Computed values

compound; case; functional; remark; result
clean (0001) facet of Ru; "reaction HfCl4 → HfCl3* + Cl* at a full inhibitor layer of pyridine (bound by pyridine → pyridine*; 2.5 per nm²), less one molecule per cell,, 1.57 nm² supercell"; rev-vdW-DF2//r2SCAN+rVV10; "not checked against measurements; the inhibitors move aside, over an unknown barrier"; final-state energy with products adsorbed, relative to reactants at infinite separation -2.69 eV
Mo(110) surface reaction step MoO2F2(s) + AlH2(s) → AlH2F(s) + MoO2F(s), with (s) denoting an adsorbed surface species; -; optB88-vdW//rev-vdW-DF2; this method puts whole depositions too far uphill; energy change of the surface reaction, each species adsorbed on its own -1.05 eV